Relaxed structures from a DFT study of an In vacancy near the interface of Al2O3 on In0.5Ga0.5As(110)

They can include metastable forms and reference structures, such as a clean host or a free molecule. Learned potentials proposed many of the starting structures, and made any amorphous part.

A periodic cell (Al120As108Ga60H8In47O180, charge +2, net moment 1 μB), relaxed in HSE06:
523
Lattice="11.849 12.4576 0 -11.849 12.4576 0 0.4713 -0.3127 30.4117" pbc="T T T"
As 1.78 4.133 0.211
As -4.468 8.251 0.203
As 1.683 8.27 0.189
As 7.372 8.252 0.176
As 1.682 16.591 0.155
As 1.664 20.673 0.195
As -10.172 12.409 0.314
As 1.667 12.444 0.315
As -4.019 16.583 0.42
As 7.842 16.578 0.434
Ga 3.138 6.268 0.508
Ga 3.137 18.639 0.496
Ga -2.935 6.438 0.644
Ga -2.75 14.34 0.627
Ga 9.092 14.335 0.628
Ga -2.931 18.899 0.649
Ga -2.88 10.024 0.716
Ga 8.973 10.007 0.713
Ga -9.058 10.263 0.831
Ga 2.798 10.339 0.84
As -4.082 12.264 0.834
As 7.778 12.262 0.846
Ga -9.031 14.494 0.914
Ga 2.798 14.562 0.868
In 0.017 4.098 2.047
H -3.263 12.287 2.112
H 8.611 12.257 2.115
In 0.315 8.242 2.405
In 0.258 16.58 2.357
In 0.31 20.655 2.438
In -5.728 8.185 2.506
In 6.135 8.25 2.48
In -11.614 12.299 2.497
In 0.204 12.36 2.491
In -5.655 16.583 2.514
In 6.144 16.62 2.497
As -1.384 18.646 2.548
As -1.322 1.967 2.647
As -1.377 6.225 2.58
As 4.519 6.158 2.574
As -7.386 10.235 2.63
As -1.368 10.241 2.638
As 4.472 10.284 2.637
As -1.33 14.482 2.614
As 4.494 14.578 2.637
As 4.476 18.62 2.598
As -1.37 22.677 2.636
In -5.97 12.383 2.72
In 5.912 12.431 2.738
As -7.346 14.574 2.662
As -4.144 8.196 4.63
As 7.676 8.246 4.607
As 1.736 8.307 4.624
As -10.089 12.323 4.628
As 1.739 12.429 4.632
Ga -2.796 14.448 4.644
As -4.128 16.552 4.625
As 1.709 16.566 4.584
As 7.677 16.557 4.635
Ga -2.761 18.643 4.635
As 1.757 20.634 4.625
Ga -2.758 6.122 4.681
Ga 3.479 6.636 4.671
Ga -8.74 10.235 4.702
Ga -2.813 10.289 4.666
Ga 9.046 10.322 4.666
Ga 3.119 10.391 4.708
As -4.21 12.38 4.681
As 7.684 12.433 4.71
Ga -8.818 14.462 4.7
Ga 3.095 14.524 4.705
Ga 9.068 14.529 4.693
Ga 3.153 18.582 4.67
As 0.177 4.076 6.555
In -5.759 8.214 6.709
In 0.146 8.192 6.719
In 6.113 8.26 6.719
As -7.347 10.299 6.73
As -1.443 10.282 6.716
As 4.507 10.33 6.736
In -11.667 12.425 6.702
In 0.149 12.379 6.714
As -7.395 14.476 6.737
As -1.45 14.453 6.72
In -5.737 16.501 6.693
In 0.138 16.543 6.682
In 6.077 16.547 6.736
As -1.444 18.633 6.723
As 4.484 18.611 6.741
In 0.143 20.715 6.682
As -1.443 22.821 6.719
As -1.363 2.139 6.792
As -1.374 6.016 6.795
As 4.509 6.139 6.771
In -5.778 12.393 6.782
In 6.085 12.427 6.792
As 4.468 14.483 6.766
As 1.544 4.081 8.665
Ga 2.993 6.178 8.744
As -4.152 8.217 8.776
As 7.681 8.244 8.798
As 1.711 8.28 8.786
Ga -8.741 10.293 8.774
Ga -2.816 10.314 8.789
Ga 3.11 10.347 8.782
Ga 9.039 10.336 8.789
As -10.123 12.373 8.796
As -4.184 12.396 8.843
As 1.724 12.404 8.797
As 7.693 12.428 8.841
Ga -8.804 14.465 8.773
Ga -2.812 14.466 8.805
Ga 3.082 14.489 8.837
As -4.188 16.54 8.797
As 1.704 16.55 8.786
As 7.643 16.542 8.835
Ga -2.811 18.615 8.802
Ga 3.082 18.616 8.783
As 1.717 20.697 8.768
Ga -2.817 6.126 8.878
Ga 9.043 14.513 8.88
As 4.418 6.13 10.768
In 6.027 8.211 10.84
As -7.349 10.31 10.798
As 4.501 10.33 10.803
As 4.465 18.622 10.822
In 0.139 -0.074 10.889
As -1.47 1.999 10.94
In 0.084 4.081 10.9
As -1.46 6.18 10.933
In -5.774 8.218 10.855
In 0.123 8.272 10.887
As -1.482 10.339 10.853
In -5.83 12.433 10.895
In 0.135 12.409 10.887
In 6.06 12.434 10.918
As -7.45 14.5 10.865
As -1.471 14.48 10.885
As 4.438 14.475 10.916
In -5.805 16.535 10.866
In 0.138 16.54 10.898
In 6.038 16.541 10.921
As -1.46 18.619 10.883
In 0.135 20.702 10.862
As -1.476 22.776 10.851
As 1.757 4.088 12.92
Ga 3.102 6.17 12.857
As 7.59 8.213 12.939
As 1.762 8.264 12.91
Ga -8.679 10.307 12.871
Ga 3.166 10.331 12.874
Ga 8.902 10.336 12.851
Ga -2.951 10.356 12.856
As -10.09 12.357 12.94
As 1.75 12.37 12.947
Ga -2.876 14.481 12.948
Ga -2.861 18.619 12.945
Ga 3.113 18.626 12.882
As 1.757 20.709 12.906
Ga -2.866 6.167 12.994
As -4.243 8.227 12.967
As -4.286 12.45 13.002
As 7.582 12.433 13.029
Ga -8.746 14.451 13.006
Ga 3.11 14.455 13.032
Ga 8.971 14.476 13.005
As 1.764 16.546 12.955
As -4.256 16.561 12.975
As 7.602 16.559 13.017
In 0.084 8.326 14.933
As -1.591 10.294 14.859
As -7.271 10.388 14.886
As 4.579 10.389 14.886
In -0.008 12.345 14.89
In 11.847 12.33 14.882
As -1.402 14.509 14.944
In 0.085 20.769 14.928
As -1.589 22.737 14.854
As -1.386 2.041 14.98
In 0.188 4.1 15.024
As -1.417 6.17 15.006
As 4.375 6.164 14.961
In 5.999 8.212 15.043
In 0.182 16.559 15.034
As -1.429 18.624 14.98
As 4.375 18.619 14.993
In -5.854 8.212 15.058
As -7.401 14.459 15.134
In -5.859 16.544 15.08
In 5.996 16.545 15.126
As 4.452 14.46 15.162
In -5.624 12.454 15.309
In 6.222 12.452 15.324
Ga 2.606 6.448 16.685
Ga -8.847 10.286 16.736
Ga 3.004 10.292 16.736
Ga 2.594 18.906 16.703
Ga -2.928 10.272 16.938
Ga 8.923 10.273 16.931
As -10.225 12.365 16.912
As 1.618 12.364 16.919
As -3.966 16.327 16.939
Ga -2.842 6.039 17.02
Ga -9.05 14.492 17.012
Ga 2.794 14.488 17.028
As 7.904 16.31 16.97
Ga -2.847 18.504 16.999
As 1.361 8.473 17.134
As 1.349 20.932 17.136
As -4.282 8.082 17.176
As 7.564 8.086 17.168
Ga -2.328 14.28 17.238
As 1.485 4.254 17.307
Ga 9.568 14.248 17.289
As 1.469 16.706 17.323
As 7.81 12.449 17.441
As -4.044 12.455 17.435
H -7.902 10.372 18.007
H 3.953 10.383 18.005
H -4.756 16.445 18.223
O 3.579 6.636 18.323
O -1.528 9.972 18.297
H 7.119 16.443 18.257
O 3.567 19.094 18.339
O -1.527 22.442 18.294
O -1.066 2.809 18.447
O -1.105 15.24 18.431
O -1.905 17.987 18.835
O -1.895 5.54 18.852
O -8.46 13.912 18.887
O 3.384 13.908 18.898
O 10.465 12.931 19.035
Al -0.567 16.847 19.045
Al -0.538 4.421 19.078
O -1.397 12.905 19.063
O -6.872 16.517 19.138
O 4.969 16.521 19.142
Al -0.872 11.322 19.219
Al 10.974 11.337 19.213
Al -9.755 12.596 19.281
Al 2.089 12.59 19.289
Al 3.792 5.283 19.4
Al 3.783 17.743 19.416
Al 3.855 7.847 19.569
Al -4.823 8.444 19.625
Al 7.032 8.441 19.618
O -6.693 9.026 19.588
O 5.158 9.024 19.584
Al 3.851 20.308 19.579
Al -2.124 9.095 19.735
O -3.811 9.87 19.694
O 8.04 9.868 19.694
O 0.789 11.164 19.728
Al -2.119 21.558 19.73
O 0.787 23.636 19.726
O -3.104 7.655 19.874
Al -0.708 14.252 19.947
O -3.095 20.112 19.861
Al -0.692 1.812 19.952
Al -7.835 15.138 19.985
Al 4.009 15.138 19.993
O -5.591 11.563 20.074
O 6.258 11.563 20.074
O 2.773 4.084 20.225
O -8.656 11.282 20.25
O 2.768 16.538 20.234
Al -2.858 18.48 20.244
O 1.097 1.358 20.264
Al -2.866 6.023 20.252
O 2.288 8.36 20.341
Al -7.002 10.612 20.341
Al 4.848 10.608 20.338
O 3.193 11.272 20.252
O 1.088 13.81 20.264
O 2.289 20.833 20.346
O 0.708 5.702 20.413
O -5.921 14.753 20.417
O 5.922 14.754 20.419
Al -5.618 16.469 20.401
Al 6.224 16.471 20.402
O 0.724 18.18 20.433
O -4.516 5.379 20.539
O 4.519 6.5 20.513
Al 1.882 10.1 20.537
O -4.51 17.836 20.531
O 4.513 18.961 20.525
Al 1.878 22.57 20.536
O -0.918 3.599 20.726
O -0.581 8.523 20.68
O -0.923 16.056 20.706
O -0.579 20.993 20.68
O -1.788 10.72 20.776
O 10.062 10.736 20.768
Al -3.76 11.192 20.776
Al 8.084 11.194 20.771
Al -5.54 13.129 20.764
Al 6.305 13.13 20.764
Al 0.78 7.39 20.898
Al 0.786 19.861 20.909
O -3.813 12.974 21.119
O 8.034 12.977 21.113
O -5.164 7.945 21.397
O 6.693 7.942 21.39
Al 1.655 4.615 21.486
Al 1.651 17.079 21.491
Al 5.929 6.319 21.6
Al 5.925 18.777 21.608
O 10.659 13.648 21.684
O -1.19 13.656 21.693
O -8.309 14.597 21.666
O 3.533 14.594 21.674
Al 1.85 1.783 21.787
Al 1.839 14.244 21.787
O -2.032 5.926 21.866
O -6.412 16.959 21.916
O 5.429 16.959 21.919
O -2.024 18.384 21.86
Al -0.677 9.937 21.982
Al -0.681 22.401 21.979
O -6.882 10.187 22.114
O 4.971 10.183 22.111
O -6.612 12.869 22.084
O 5.234 12.868 22.084
Al -1.646 4.194 22.23
O 1.18 9.952 22.152
Al -2.846 13.863 22.234
Al 9.004 13.86 22.23
Al -1.635 16.651 22.224
O 1.177 22.42 22.152
O -4.106 10.48 22.407
O 7.746 10.48 22.402
O 1.135 3.199 22.514
Al 6.446 9.249 22.547
O 1.125 15.66 22.514
Al -5.408 9.251 22.553
O -3.108 15.598 22.606
O 8.739 15.593 22.607
O 2.614 5.436 22.715
O 0.563 7.074 22.71
O 2.609 17.894 22.727
O 0.564 19.551 22.722
Al -1.227 7.149 22.992
Al 11.46 12.875 23.05
O -10.443 12.962 22.958
O 1.403 12.963 22.959
Al -7.037 14.43 22.987
Al 4.807 14.428 22.992
Al -1.226 19.609 22.995
Al -0.392 12.876 23.056
O 5.183 6.591 23.165
O -1.43 8.875 23.196
Al -7.097 11.608 23.244
Al 4.752 11.604 23.242
O 5.184 19.046 23.177
O -1.435 21.336 23.193
Al 4.311 5.027 23.329
O -0.815 11.237 23.3
O 11.031 11.24 23.299
Al 4.306 17.484 23.336
O -0.722 4.382 23.705
Al 1.953 9.661 23.715
O -2.918 12.892 23.714
O 8.929 12.891 23.712
O -0.724 16.84 23.71
Al 1.95 22.122 23.714
O 2.879 8.179 23.831
O 2.88 20.643 23.836
Al 1.955 6.617 23.908
O -5.406 14.429 23.887
O 6.439 14.425 23.889
Al 1.953 19.079 23.916
Al -3.903 11.385 23.957
Al 7.945 11.383 23.953
O -7.585 15.871 24.036
O 4.267 15.871 24.044
O -8.664 10.907 24.13
O 3.192 10.896 24.128
Al -4.254 15.76 24.107
Al 7.593 15.753 24.109
O -5.725 8.728 24.185
O 6.128 8.726 24.179
O -5.603 11.691 24.201
O 6.247 11.687 24.2
O -7.768 13.2 24.16
O 4.081 13.193 24.163
Al 0.456 2.989 24.278
Al 0.458 15.45 24.288
O -0.677 1.555 24.358
Al 4.517 7.646 24.395
O -0.676 14.014 24.367
Al 4.514 20.103 24.404
Al -9.51 13.017 24.48
Al 2.338 13.023 24.479
O -1.735 6.7 24.611
Al -1.136 10.04 24.604
O -1.735 19.16 24.613
Al -1.138 22.499 24.603
O -4.93 17.203 24.664
O 6.932 17.202 24.663
O 3.59 6.024 24.903
O 0.69 9.686 24.917
O 3.586 18.485 24.911
O 0.688 22.149 24.916
O 2.048 2.233 24.965
O -2.985 10.282 24.963
O 8.864 10.283 24.962
O 2.052 14.694 24.961
Al -0.626 5.333 25.242
Al -2.346 13.739 25.221
Al 9.503 13.735 25.219
Al -0.624 17.791 25.249
Al -5.838 13.147 25.257
Al 6.003 13.14 25.26
O -3.035 15.373 25.349
O 8.816 15.369 25.349
O 0.9 6.386 25.385
O 0.896 18.851 25.389
Al -8.159 15.234 25.564
Al 3.687 15.241 25.573
O 0.221 3.834 25.836
O 0.23 16.296 25.846
Al -5.306 8.495 25.899
Al 6.544 8.497 25.894
Al -8.54 11.019 25.966
Al 3.31 11.022 25.963
O -9.8 12.26 26.038
O 2.048 12.258 26.033
O -4.136 12.93 25.956
O 7.71 12.93 25.957
O -4.333 7.001 26.073
Al -2.584 7.021 26.142
O -7.037 8.165 26.126
O 4.812 8.164 26.117
O -4.334 19.46 26.072
Al -2.585 19.48 26.143
O -6.94 11.445 26.317
O 4.911 11.448 26.315
O -6.838 14.255 26.337
O 5.008 14.255 26.339
Al -5.009 17.76 26.292
Al 6.842 17.757 26.29
O -1.08 10.303 26.387
O -1.081 22.771 26.386
Al 3.78 5.609 26.629
Al 3.777 18.067 26.638
O 2.993 3.982 26.723
O -1.65 5.645 26.749
O 2.989 16.442 26.732
O -1.659 18.1 26.75
O 2.514 9.705 26.821
Al 0.653 9.937 26.769
Al -2.876 10.088 26.783
Al 8.973 10.091 26.781
O 2.512 22.164 26.826
Al 0.651 22.399 26.768
O -4.72 9.804 26.922
O 7.128 9.806 26.919
O -1.77 13.865 26.873
O 10.088 13.864 26.869
O 5.364 5.435 27.086
Al 1.18 6.8 27.129
Al 8.975 15.491 27.149
O 5.365 17.884 27.078
Al 1.178 19.266 27.133
Al 1.317 3.657 27.198
Al -2.878 15.495 27.151
Al 1.316 16.122 27.229
O -2.407 8.355 27.276
O -2.406 20.818 27.272
O 2.894 6.954 27.432
O 2.893 19.415 27.435
Al 3.733 8.56 27.502
O -4.133 16.748 27.486
O 7.722 16.746 27.488
Al 3.731 21.019 27.513
O 0.304 8.258 27.584
O 0.301 20.726 27.581
Al -6.104 10.718 27.686
Al 5.745 10.718 27.684
Al -3.94 12.787 27.716
Al 7.904 12.785 27.716
O 0.944 1.988 27.824
Al -10.091 12.786 27.797
Al 1.755 12.782 27.796
O 0.938 14.435 27.812
O 0.75 5.243 27.942
O 0.739 17.717 27.942
O -2.784 11.458 27.974
O 0.503 11.458 27.956
O 9.063 11.461 27.976
O 0.501 23.926 27.96
Al -6.894 13.654 28.077
Al 4.953 13.654 28.078
Al -0.767 1.851 28.226
Al -0.769 14.31 28.227
O -1.453 3.497 28.308
Al -0.989 5.195 28.324
O -5.574 12.32 28.293
O 6.273 12.318 28.295
O -8.47 13.022 28.259
O 3.379 13.016 28.253
O -3.813 14.432 28.274
O 8.048 14.428 28.279
O -1.457 15.956 28.308
Al -0.997 17.656 28.329
O -7.115 9.564 28.488
O 4.735 9.56 28.481
Al -1.19 8.239 28.601
Al -1.189 20.7 28.599
Al -1.129 11.471 28.757
Al 10.718 11.473 28.758
Al -4.905 15.756 28.85
Al 6.954 15.753 28.852
O -6.424 15.007 29.032
O 5.439 15 29.037
O -1.327 6.585 29.343
O -1.342 19.051 29.337
O -1.264 9.8 29.472
O -1.15 13.158 29.488
O 10.699 13.164 29.495
O -1.267 22.261 29.472
H 4.705 5.877 29.798
H 4.694 18.334 29.769
